Compound; Symmetry; Functional; Result
SrScAu2; P4/mmm; DFT (r2SCAN); "Fermi-level DOS projected onto Sr 4d orbitals (per eV per Sr atom) 0.87; Fermi-level DOS projected onto Sc 3d orbitals (per eV per Sc atom) 1.02; Fermi-level DOS projected onto Au 5d orbitals (per eV per Au atom) 0.086"
AuLiO6Sr3; R-3c, rhombohedral; DFT (r2SCAN); "electron effective mass in the ab plane 4.1 m0; me*[001] 5.2 m0"
Ba3Sc2HfO9; P-3m1; DFT (r2SCAN); formation energy -3.25 eV/atom
O6SnSr2Ti; Fm-3m, cubic; DFT (r2SCAN); "mean Bader effective charge QB of Sr 1.64 e; mean Bader effective charge QB of Ti 2.36 e; mean Bader effective charge QB of Sn 2.59 e; mean Bader effective charge QB of O -1.37 e"